1. O interstitial in an amorphous In-Ga mixed oxide (In:Ga = 1:1 by moles of metal), site hosting a peroxide anion at net defect charge 0, cation–O distances 1.91 Å (Ga) and 2.38 Å (In) for one atom, 2.12 and 2.13 Å (both In) for the other: DD-PBE0 (remark: a learned potential made the glass; not checked against measurements, and a related check on crystals missed; one site in one model) transition level (0/-2) below Ec 1.10 eV, transition level (0/-2) above Ev 2.39 eV
2. interstitial O in amorphous In-Zn oxide (In:Zn = 2:1), at a site where it rests at charge 0 as a peroxide ion, with O bonded to In at 2.21 Å, In at 2.37 Å, and O bonded to In at 2.18 Å, In at 2.18 Å: HSE06 (relaxed in HSE06) (remark: a learned potential made the glass; not checked against measurements, and a related check on crystals missed; the RPA puts such levels lower in energy; one site in one model; includes a lasting rearrangement of the glass) transition level (0/-2) below Ec 0.61 eV
3. H at an interstitial site of a-InGaSnZnO (In:Ga:Sn:Zn = 2:1:1:2), 145-atom supercell, sample 2: r²SCAN (remark: a learned potential made the glass; not checked against measurements; the RPA puts such levels lower in energy; the trap may ionise in a larger cell) defect level +1/-1 below EC (positive = below the CBM), with each charge state at its minimum-energy site -0.95 eV
4. O vacancy in amorphous In2O3 (in cells of 150 atoms), averaged over sites: r²SCAN (remark: a learned potential made the glass; not checked against measurements; the RPA puts such levels lower in energy; only 11 of 24 sites gave a value; leaves out sites that trap nothing, so probably too deep for the whole film; some of its traps are shallow in r2SCAN, and may ionise in a larger cell) +2/0 transition level below the conduction band, with both charges kept at one site -0.90 eV
5. interstitial O in amorphous In-Ga-Zn oxide (In:Ga:Zn = 2:1:2), at a site where it rests at charge 0 as a peroxide ion, with O bonded to Ga at 1.88 Å, In at 2.24 Å, and O bonded to In at 2.19 Å, In at 2.24 Å: HSE06 (relaxed in HSE06) (remark: a learned potential made the glass; not checked against measurements, and a related check on crystals missed; the RPA puts such levels lower in energy; one site in one model; includes a lasting rearrangement of the glass) transition level (0/-2) below Ec 0.85 eV
6. interstitial O in a-InGaZnO4 cooled at a rate of 270 K ps⁻¹, at a site where it rests at charge 0 as a peroxide ion, with O bonded to Zn at 2.00 Å, In at 2.09 Å, and O bonded to In at 2.12 Å, Zn at 2.27 Å, Zn at 2.32 Å: DD-PBE0 (remark: a learned potential made the glass; not checked against measurements, and a related check on crystals missed; one site in one model; includes a lasting rearrangement of the glass) transition level (0/-2) below Ec 1.70 eV, transition level (0/-2) above Ev 1.53 eV
7. interstitial O in a non-crystalline In-Ga-Zn mixed oxide (In:Ga:Zn = 5:1:6 by moles of metal), at a site where it rests at charge 0 as a peroxide ion, with O bonded to In at 2.17 Å, Zn at 2.21 Å, In at 2.55 Å, and O bonded to In at 2.13 Å, In at 2.38 Å, In at 2.41 Å: r²SCAN (remark: a learned potential made the glass; not checked against measurements, and a related check on crystals missed; the RPA puts such levels lower in energy; one site in one model) transition level (0/-2) below Ec 0.68 eV
8. interstitial hydrogen in amorphous SnO2, 156-atom supercell, sample 2: HSE (remark: a learned potential made the glass; not checked against measurements; the RPA puts such levels lower in energy) (+1/-1) transition level below the conduction band minimum (most stable site for each charge state, hydride only for charge -1) -1.32 eV, defect level +1/-1 below EC (positive = below the CBM), with each charge state at its minimum-energy site -0.62 eV
9. B-Nb2O5 in C2/c, interstitial Si: DD-RSH-CAM (remark: a lower state may be missing; a less sure level; this method missed its lab check) transition level (+4/+3) below Ec 1.09 eV, triple donor level (+3/+2) below Ec 0.19 eV
10. an O vacancy in amorphous In-Ga-Zn oxide (In:Ga:Zn = 3:2:1), mean over 4 sites with 3 In + 1 Ga around the O site: HSE (remark: a learned potential made the glass; not checked against measurements; the RPA puts such levels lower in energy; some of its traps are shallow in r2SCAN, and may ionise in a larger cell; at some sites another trap is over 1 eV lower) Ec − E(+2/0), both charge states taken after any downhill hop -0.49 eV
11. amorphous indium gallium oxide (2:1 In:Ga) with one O replaced by F, in place of an O atom that was bonded to four In atoms at 2.12, 2.15, 2.24 and 2.26 Å: r²SCAN (remark: a learned potential made the glass; not checked against measurements; one site in one model; one of its charges may have a lower form; in a larger cell the conduction band may take its electrons; it settled at another place or with other bonds; includes a lasting rearrangement of the glass) transition level (+1/-1) below Ec -1.54 eV
12. quartz-type GeO2, point defect Li(i): DD-RSH-CAM (remark: a lower state may be missing; the host's gap may be too wide; this method missed its lab check) donor level (+1/0) below Ec 0.28 eV
13. amorphous gallium zinc oxide (2:1 Ga:Zn) with one O replaced by F, at the oxygen site bound to gallium at 1.83 and 1.84 Å and to zinc at 2.02 Å before defect formation: r²SCAN (remark: a learned potential made the glass; not checked against measurements; one site in one model) transition level (+1/-1) below Ec -0.74 eV
14. tungstenite (WS2) in #194, point defect Fe(W): HSE (remark: less sure for a partly filled d or f shell; a charge may not be stable; this method missed its lab check) transition level (-2/-4) below Ec 0.12 eV
15. interstitial H in a non-crystalline Al-Sn-Zn mixed oxide (Al:Sn:Zn = 1:2:4 by moles of metal), averaged over sites: HSE (remark: a learned potential made the glass; not checked against measurements; the RPA puts such levels lower in energy; some of its traps are shallow in r2SCAN, and may ionise in a larger cell) transition level (+1/-1) below Ec -0.25 eV
16. hexagonal La2O3 in P-3m1, Er on La's site: HSE (remark: r2SCAN misplaces the host's 4f levels; the host's gap may be too narrow; the carriers may be the host's own) acceptor level (0/-1) below Ec 0.29 eV
17. 2H-MoS2 in #194, point defect W(i): DD-RSH-CAM (remark: a lower state may be missing; spin-orbit coupling matters here, and is left out; less sure for a partly filled d or f shell; a charge may not be stable; this method missed its lab check) double acceptor level (-1/-2) below Ec 0.06 eV
18. interstitial H in a non-crystalline In-W-Zn mixed oxide (In:W:Zn = 3:1:2 by moles of metal), 155-atom supercell, sample 2: DD-PBE0 (remark: a learned potential made the glass; not checked against measurements) (+1/-1) transition level below the conduction band minimum (most stable site for each charge state, hydride only for charge -1) 0.08 eV, defect level +1/-1 below EC (positive = below the CBM), with each charge state at its minimum-energy site 0.59 eV
19. H interstitial in an amorphous Sn-Zn mixed oxide (Sn:Zn = 1:1 by moles of metal), 155-atom supercell, sample 2: HSE06 (relaxed in HSE06) (remark: a learned potential made the glass; not checked against measurements; the RPA puts such levels lower in energy) defect level +1/-1 below EC (positive = below the CBM), with each charge state at its minimum-energy site -0.50 eV
20. trigonal YOF, point defect Si(F): DD-RSH-CAM (remark: the host's gap may be too wide) acceptor level (0/-1) below Ec 2.61 eV
21. vacant O site in amorphous In–Sn oxide (In:Sn = 9:1), averaged over sites: HSE (remark: a learned potential made the glass; not checked against measurements; the RPA puts such levels lower in energy; some of its traps are shallow in r2SCAN, and may ionise in a larger cell; leaves out sites that trap nothing; at some sites another trap is over 1 eV lower) transition level (+2/0) below Ec -0.98 eV, Ec − E(+2/0), both charge states taken after any downhill hop -1.12 eV, +2/0 transition level below the conduction band, with both charges kept at one site -0.60 eV
22. substitutional Zr on the B site (Zr_B) in freestanding monolayer h-BN: dielectric-dependent range-separated hybrid r2SCAN (remark: the electrons may not be bound; the conduction band edge is a weakly bound state; such values missed their lab check) acceptor level (0/-1) below Ec 1.14 eV
23. H interstitial in an amorphous In-Si mixed oxide (In:Si = 5:1 by moles of metal), 155-atom supercell, sample 6: HSE06 (relaxed in HSE06) (remark: a learned potential made the glass; not checked against measurements; the RPA puts such levels lower in energy) (+1/-1) transition level below the conduction band minimum (most stable site for each charge state, hydride only for charge -1) -1.09 eV, defect level +1/-1 below EC (positive = below the CBM), with each charge state at its minimum-energy site -0.52 eV
24. vacant O site in amorphous In–Zn oxide (In:Zn = 1:3), 153-atom supercell, sample 1: HSE06 (relaxed in HSE06) (remark: a learned potential made the glass; not checked against measurements; the RPA puts such levels lower in energy) defect level +2/0 below EC (positive = below the CBM), with each charge state at its minimum-energy site -0.45 eV
25. interstitial O in a non-crystalline In-Ga-Zn mixed oxide (In:Ga:Zn = 4:1:1 by moles of metal), at a site where it rests at charge 0 as a peroxide ion, with O bonded to Ga at 2.00 Å, In at 2.26 Å, Zn at 2.30 Å, and O bonded to Zn at 1.99 Å, Ga at 2.03 Å, In at 2.28 Å: r²SCAN (remark: a learned potential made the glass; not checked against measurements, and a related check on crystals missed; the RPA puts such levels lower in energy; one site in one model; includes a lasting rearrangement of the glass) transition level (0/-2) below Ec 0.85 eV
26. interstitial H in a non-crystalline In-Sn-Zn mixed oxide (In:Sn:Zn = 1:1:1 by moles of metal), 150-atom supercell, sample 4: HSE (remark: a learned potential made the glass; not checked against measurements; the RPA puts such levels lower in energy) (+1/-1) transition level below the conduction band minimum (most stable site for each charge state, hydride only for charge -1) -1.31 eV, defect level +1/-1 below EC (positive = below the CBM), with each charge state at its minimum-energy site -0.81 eV
27. H interstitial in an amorphous Sn-Zn mixed oxide (Sn:Zn = 2:1 by moles of metal), averaged over sites: r²SCAN (remark: a learned potential made the glass; not checked against measurements; the RPA puts such levels lower in energy; some of its traps are shallow in r2SCAN, and may ionise in a larger cell) transition level (+1/-1) below Ec -0.87 eV, Ec − E(+1/-1), both charge states taken after any downhill hop -0.92 eV
28. trigonal Te in #152, point defect F(Te): HSE (remark: an unsure finite-size correction; spin-orbit coupling matters here, and is left out; a charge may not be stable; this method missed its lab check) donor level (+1/0) below Ec 0.38 eV, acceptor level (0/-1) below Ec 0.35 eV
29. vacant O site in amorphous In–Ga oxide (In:Ga = 1:2), O environment 2In + 2Ga, 4-site mean: HSE (remark: a learned potential made the glass; not checked against measurements; the RPA puts such levels lower in energy; some of its traps are shallow in r2SCAN, and may ionise in a larger cell) transition level (+2/0) below Ec -0.35 eV, Ec − E(+2/0), both charge states taken after any downhill hop -0.29 eV
30. orthorhombic Sb2Se3, point defect P(Sb), substitutional on Wyckoff letter c (multiplicity 4), selenium coordination number 6, mean neighbour distance 2.95 Å: DD-RSH-CAM (remark: a charge may not be stable) transition level (0/-2) below Ec 0.09 eV
31. hydrogen-occupied oxygen vacancy (one H) in a-In-Ga-Mg-O, metal atomic ratio In:Ga:Mg = 1:1:1, averaged over sites: HISS (remark: a learned potential made the glass; not checked against measurements; some of its traps are shallow in r2SCAN, and may ionise in a larger cell) transition level (+1/-1) below Ec -0.01 eV, Ec − E(+1/-1), both charge states taken after any downhill hop -0.11 eV
32. interstitial H in amorphous In-W oxide (In:W = 5:1), 165-atom sample no. 2: HSE06 (relaxed in HSE06) (remark: a learned potential made the glass; not checked against measurements; the RPA puts such levels lower in energy) (+1/-1) transition level below the conduction band minimum (most stable site for each charge state, hydride only for charge -1) -0.69 eV, defect level +1/-1 below EC (positive = below the CBM), with each charge state at its minimum-energy site -0.31 eV